Simulation summary

Crystal, Space group, System, Theory, Remark, Result
orthorhombic Ta2Ru3Pd3, "Pmmm, orthorhombic", (001) face, the study of adsorption in the RPA (on RPBE's orbitals and structures), -, RPA site-preference energy of CO (top minus best other site) -0.13 eV
tetragonal CuZn2AlS4, "I-42m, tetragonal", -, r2SCAN+rVV10, -, bulk elastic modulus 86 GPa
rhombohedral Sc3Hf5N8, "R-3m, rhombohedral", -, DFT (r2SCAN), -, volume 11.5 Å³/atom
Sc4TiN4, R-3m, "neutral N vacancy, N-rich", DFT (r2SCAN), -, formation enthalpy 3.79 eV
monoclinic Al2Te3, "Cc, monoclinic", "(010) face, atoms: as cut", r2SCAN+rVV10, -, ionisation potential from a semi-local functional 5.10 eV; χ (semilocal DFT) 3.33 eV
GaAsSe3, Cmc21, -, "the study of doping limits (r2SCAN+rVV10, against HSE06's band edges)", -, n-type doping limit below the conduction band minimum 0.41 eV
triclinic Na2Mg(SO3)2·2H2O, "P-1, triclinic", -, "the RPA on parting layers (on PBEsol's orbitals, with r2SCAN+rVV10's spacing and relaxation)", -, E_exf (RPA) 24.9 meV/Å^2
sillenite Bi12SiO20, -, -, hybrid DFT (HSE06), -, HSE06 conduction-band complexity factor 2.4; HSE06 electron effective mass along the lightest direction 0.94 m₀; HSE06 conduction-band effective mass in the heavy-mass direction 0.94 m₀; min[E_CB2(k) − E_CB1(k)] for k near the CBM (HSE06) 0.03 eV; assured electron complexity factor (HSE06) 2.4; assured electron DOS mass m_de calculated with the HSE06 hybrid functional 1.68 m₀
monoclinic Zr5NbC6, "C2/m, monoclinic", interstitial Cl atom (Cl(i)), DFT (r2SCAN), -, change in total cell magnetisation on addition of one chlorine atom 0.00 μB
Y3SbTe2, Immm, -, r2SCAN+rVV10, -, bulk elastic modulus 66 GPa
YP5, P21/m, -, "the study of doping limits (r2SCAN, against HSE06's band edges)", -, n-type doping limit below the conduction band minimum -1.16 eV
triclinic In5SnSb3Te, "P1, triclinic", -, DFT (r2SCAN), -, crystal density 5.51 g/cc; decomposition energy (negative if stable) 5 meV per atom; E_coh per atom 2.76 eV per atom
orthorhombic MoCoB, "Pnma, orthorhombic", "(012) face, spin-restricted", DFT (r2SCAN), -, surface energy 3.58 J m⁻²
tetragonal WBe8Ge7As16, "I-4, tetragonal", -, hybrid DFT (HSE06), -, calculated bandgap energy 0.88 eV
monoclinic Tl3InS2, "C2/m, monoclinic", -, r2SCAN+rVV10, -, net magnetic moment μ 0.00 μB/atom
hexagonal Mg3AlMo4N8, "P63/mmc, hexagonal", -, DFT (r2SCAN), -, bulk elastic modulus 272 GPa
orthorhombic AgTa3O8, "Ibam, orthorhombic", -, hybrid DFT (HSE06), -, calculated bandgap energy 3.80 eV
tetragonal Ta3MoN2, "P4mm, tetragonal", -, DFT (r2SCAN), -, crystal density 14.52 g/cc; decomposition energy (negative if stable) 93 meV per atom; E_coh per atom 7.40 eV per atom; electronic density of states at the Fermi level N(E_F) 0.34 per eV per atom
monoclinic Ta3NbV4O20, "Pm, monoclinic", -, hybrid DFT (HSE06), -, calculated bandgap energy 3.47 eV
orthorhombic Ti4GeSi7, "I212121, orthorhombic", interstitial C atom (C(i)), DFT (r2SCAN), -, C–host binding energy for a single guest atom -2.10 eV; lattice volume expansion due to a single carbon interstitial 2.1 Å³; change in total cell magnetisation on addition of one carbon atom 0.00 μB
orthorhombic Mg2Rh3Sn, "Cmmm, orthorhombic", -, DFT (r2SCAN), -, shear modulus 83 GPa; Young's modulus E 210 GPa
monoclinic GaV3O9, "C2/c, monoclinic", (100) face, r2SCAN+U, -, NH3 adsorption energy at a metal or metalloid cation site -1.83 eV
Sr14Nb6O29, P1, -, "HSE06 (on a learned potential's structures, which DFT didn't relax again where its forces were small, with any size correction from that potential's own relaxations, and in HSE06's lattice)", here with no correction for the supercell's size, HSE06-calculated migration energy E_m of Cu_i along the easiest route 1.631 eV
orthorhombic Ba2AsO3N, "Pnma, orthorhombic", -, DFT (r2SCAN), -, net magnetic moment μ 0.00 μB/atom